First-principles data

Q: What does DFT-r2SCAN give for Pt4NiMn3 (space group Cmmm, No. 65)?
A: The bulk modulus B_0 is 189 GPa.

Q: What does DFT-r2SCAN give for Sn2Mg2Ca (space group I4/mmm, No. 139)?
A: The bulk modulus B_0 is 44 GPa.

Q: What does DFT-r2SCAN give for thortveitite-type cadmium pyroarsenate?
A: The bulk modulus B_0 is 105 GPa.

Q: What does DFT-r2SCAN give for Ta3Ru3Pt2 (space group Pmmm)?
A: The bulk modulus B_0 is 278 GPa.

Task: estimate the DFT-r2SCAN result for Ti4N3 (space group I4/mmm, No. 139).
Answer: bulk modulus B_0 247 GPa

Task: estimate the DFT-r2SCAN result for SnRuCo2Sc4 (space group R-3m, No. 166).
Answer: bulk modulus B_0 100 GPa

Q: What does DFT-r2SCAN give for AuCu4Zr (space group F-43m, No. 216)?
A: The bulk modulus B_0 is 167 GPa.

Task: estimate the DFT-r2SCAN result for AlIr4Y2Si3 (space group P-4m2, No. 115).
Answer: bulk modulus B_0 186 GPa

Task: estimate the r2SCAN+rVV10 result for C24H23BrO3 (space group P1, No. 1).
Answer: bulk modulus B_0 12 GPa

Q: What does r2SCAN+U give for MoFeSr3O7 (space group I4mm, No. 107)?
A: The bulk modulus B_0 is 129 GPa.

Q: What does DFT-r2SCAN give for In4Rh2YSr (space group Amm2, No. 38)?
A: The bulk modulus B_0 is 78 GPa.

Task: estimate the DFT-r2SCAN result for MgCN2 (space group Pnma).
Answer: bulk modulus B_0 90 GPa

Task: estimate the DFT-r2SCAN result for Al8Au4BaGe (space group P4mm, No. 99).
Answer: bulk modulus B_0 91 GPa

Q: What does DFT-r2SCAN give for Hg3Cu6As4S12 (space group R3, No. 146)?
A: The bulk modulus B_0 is 61 GPa.

Task: estimate the DFT-r2SCAN result for AuRbH4 (space group C2/c, No. 15).
Answer: bulk modulus B_0 11 GPa

Q: What does DFT-r2SCAN give for CuNbO3 (space group P21/c)?
A: The bulk modulus B_0 is 185 GPa.

Q: What does r2SCAN+rVV10 give for TiTeSe4 (space group Imma)?
A: The bulk modulus B_0 is 38 GPa.

Q: What does DFT-r2SCAN give for ordered LaGa0.75Al0.25 (space group Pmm2, No. 25)?
A: The bulk modulus B_0 is 47 GPa.

Task: estimate the r2SCAN+rVV10 result for C12H9Ag3As2N2O12 (space group P-1, No. 2).
Answer: bulk modulus B_0 27 GPa

Task: estimate the DFT-r2SCAN result for AgPd2 (space group C2/m, No. 12).
Answer: bulk modulus B_0 152 GPa

Q: What does DFT-r2SCAN give for In4PtPdSr2 (space group Amm2, No. 38)?
A: The bulk modulus B_0 is 56 GPa.

Task: estimate the r2SCAN+rVV10 result for AlPdSrBa (space group R3m, No. 160).
Answer: bulk modulus B_0 19 GPa

Task: estimate the DFT-r2SCAN result for In2AsSe (space group P4/mmm, No. 123).
Answer: bulk modulus B_0 67 GPa

Task: estimate the r2SCAN+U result for CrMn2ZnO6 (space group P1, No. 1).
Answer: bulk modulus B_0 198 GPa

Q: What does r2SCAN+rVV10 give for C14H20Cl2N4O4 (space group P-1)?
A: The bulk modulus B_0 is 13 GPa.

Q: What does DFT-r2SCAN give for Ti4Co (space group I4/m)?
A: The bulk modulus B_0 is 122 GPa.

Q: What does DFT-r2SCAN give for Ga2Pd2Ba3 (space group Immm, No. 71)?
A: The bulk modulus B_0 is 35 GPa.

Q: What does DFT-r2SCAN give for HoB6 (space group Pm-3m)?
A: The bulk modulus B_0 is 182 GPa.

Q: What does r2SCAN+rVV10 give for PbNa6Br8 (space group Fm-3m, No. 225)?
A: The bulk modulus B_0 is 20 GPa.

Task: estimate the r2SCAN+rVV10 result for Sb5Se (space group Imm2, No. 44).
Answer: bulk modulus B_0 43 GPa

Task: estimate the DFT-r2SCAN result for CuFeTi2 (space group P4/mmm, No. 123).
Answer: bulk modulus B_0 138 GPa

Q: What does DFT-r2SCAN give for ZrCo5Si3 (space group P63/m)?
A: The bulk modulus B_0 is 211 GPa.